DFT results

## oxygen vacancy near the a-Al2O3/a-In3GaZn2O8 interface, 1.2 Å into the amorphous Al2O3 from interface 1, at a site bonded to 3 Al
HSE06 results
remark: one site in one model
total spin magnetization in charge state +1: 1 μB
minimum Al–Al distance across the vacancy (q = +1): 3.07 Å
largest atomic Hirshfeld spin population, on Al, charge state +1: 0.29 μB

## surface-fluorinated α-Al2O3(0001), 15.3 F nm⁻², ligand transfer F* + HCl → Cl* + HF, which hands Cl to a top Al atom (originally bonded to 3 O and 3 F), 1.37 nm² cell
r2SCAN+rVV10 results
Bader charge of the reacting Al atom at the transition state: 2.58 e
Bader charge of the reacting F atom at the transition state: -0.78 e
Bader charge of the reacting H atom at the transition state: 0.69 e
Bader charge of the reacting Cl atom at the transition state: -0.73 e

## bare (100) face of TiN, N,N-dimethylaniline adsorbed, 1.16 nm² cell
r2SCAN+rVV10 results
remark: not checked against measurements
adsorption energy of the intact molecule, negative when bound: -1.44 eV

## oxidative attack of H2O2 on the Ge–Si bond of the GeH(SiH3)2–SiH3 cluster model of SiGe in water, 3 further explicit waters, etchant at 1 mol/L, one-step oxidation
ωB97M-V/SMD//B3LYP-D4 results
remark: this method missed its lab check; the change with temperature is unreliable; ωB97M-V's barriers for Ge and SiGe are far above those from measured etch rates
Δ‡G at 80 °C (greatest increase from the reactants or any preceding local minimum): 140.4 kJ/mol
log10 of the per-bond transition state theory rate in s⁻¹ at 80 °C in 1 M etchant: -7.9

## gas-phase dissociation SiEt(OMe)2⁺ → Si(OMe)2⁺ + C2H5
ωB97M-V//ωB97X-D3(BJ) results
remark: not checked against measurements
0 K dissociation energy: 4.24 eV

## O vacancy with 2 N in place of 2 O beside it near the interface of amorphous Al2O3 on amorphous InGa3Zn2O8, 0.7 Å into the amorphous Al2O3 from interface 1
HSE06 results
remark: one site in one model; shallow levels aren't counted; includes a wider rearrangement of the stack
q(E_F = E_VBM), a-InGa3Zn2O8: 4 e
charge state of lowest formation energy at the conduction band minimum of amorphous InGa3Zn2O8: 0.00 e

## Cu2O(100) with 5.6 bridging OH per nm² (a model of copper's native oxide), reaction O-H* + Mo(MeCp)(CO)2(NO) → O-Mo(CO)2(NO)* + MeCpH (Mo(MeCp)(CO)2(NO) = dicarbonyl(methylcyclopentadienyl)(nitrosyl)molybdenum), 1.43 nm² cell, gas at 10 Pa
transition-state theory on optB88-vdW//r2SCAN+rVV10 results
remark: r2SCAN+rVV10 missed its lab check on sticking probabilities
log10(r_net / s⁻¹) per site at 150 °C, competing reactions neglected: -5.0
log10(r_net / s⁻¹) per site at 250 °C, competing reactions neglected: -4.4
log10(r_net / s⁻¹) per site at 350 °C, competing reactions neglected: -3.9
log10(r_net / s⁻¹) per site at 450 °C, competing reactions neglected: -3.6

## a C vacancy in a stack of amorphous HfO2 between Ti3AlC(001) electrodes, 2.0 Å inside the electrode from interface 1, at a site bonded to 6 Ti, 7.2×10¹³ per cm²
r2SCAN results
remark: one site in one model
d_min(Ti–Ti) across the vacancy: 2.80 Å

## single Mo adatom on a single pseudomorphic layer of Co on Cu(100)
PBEsol results
remark: the adatom is metastable, as it's lower once it enters or rearranges the surface; the added element's arrangement is assumed
adatom–Co bond length (shortest) at the most stable site: 2.25 Å
vertical distance above the outermost atom of the clean surface, at the minimum-energy site: 1.18 Å
Bader charge in the most favourable adsorption site: 0.41 e
adatom spin moment magnitude (Hirshfeld) at the preferred adsorption site: 0.61 μB

## monoclinic gallium oxide, C atom occupying an O lattice site paired with a H interstitial, charge -1, at a 3-fold site of O, Cs symmetry, local vibrational mode: the highest of 4, mainly a stretch of C-H
r2SCAN results
H→D isotope shift of the defect's harmonic vibrational frequency: -850.1 1/cm
harmonic H/D frequency ratio with the defect's H replaced by D: 1.366
harmonic isotope shift ν(¹³C) − ν(¹²C) for substitution of the defect C atom: -8.6 1/cm

## gas-phase reaction [Zn(OSiMe3)2]2 → 2 Zn(OSiMe3)2
a collision-limit estimate on PBE0-D3(BJ) results
remark: not checked against measurements
log10(k∞,max/s⁻¹) at 200 °C: 3.4
log10(k∞,max/s⁻¹) at 300 °C: 6.7
log10(k∞,max/s⁻¹) at 400 °C: 9.0

## Cl_Ti substitutional defect at the (113) twin boundary in C54-type TiSi2, substituting for Ti on the boundary plane, one solute atom per 0.72 nm², with a the shortest axis and c the longest
r2SCAN results
remark: not checked against measurements; the solute relaxes over 1 Å off that site
energy change on moving the solute from a substitutional site in bulk TiSi2 to the segregation site: -3.09 eV

## free-standing slab model of the anatase (I41/amd) TiO2 (101) surface containing 3 cation layers, bare
r2SCAN+rVV10 results
remark: not checked against measurements
surface stress along the 3.77 Å cell edge (tensile positive): 2.13 N/m
transverse surface stress (90° to the 3.77 Å cell axis, tensile > 0): 0.39 N/m
absolute shear surface stress along the 3.77 Å lattice vector: 0.01 N/m

## interstitial O in the stack Mo(110)/amorphous Al2O3/Mo(110), with 6.2 additional O/nm², 1.4 Å from the electrode's outer plane at interface 1, 8.9×10¹³ per cm²
HSE06 results
remark: one site in one model; the defect moves or rebonds away from this site; only its sign was checked against measurements
shift in electron barrier height (positive if the EWF increases): 0.30 eV

## Ti(CH3CH(CH3)O)(CH3C(CH3)O) adsorbed on Al-terminated γ-TiAl(110)
RPBE//rev-vdW-DF2 results
remark: the same calculation in rev-vdW-DF2 missed its lab check; may include the slab's own magnetism
E_form using solid Ti and CH4, H2O and H2 gases as references: 3.57 eV

## a-SiO2 functionalized with OH at 4.1 groups/nm², C atom (in C5H5Hf; bonded to H, 2 C and Hf; one of 5 alike) of the adsorbed product of the step O-H* + (O)2Hf(C5H5)(NMe2)* → (O)3Hf(C5H5)* + HNMe2 (earlier: HfCp(NMe2)3 binds at O-H and loses NMe2 as HNMe2, then the grafted group loses NMe2 as HNMe2 to another O-H), coverage 0.69 per nm²
r2SCAN on r2SCAN+rVV10 geometries results
remark: one small patch, and a learned potential made the glass; the surface is metastable, as it has a lower form; the product may have lower forms
ground-state QTAIM charge of C: -0.24 e
Bader atomic charge q(C) in the core-hole final state, hole charge counted: -1.28 e
screening electrons gained by the adsorbate with the core hole (Bader count, which overstates charge transfer): 0.19
initial-state C 1s CLS range over like atoms (max − min): 0.10 eV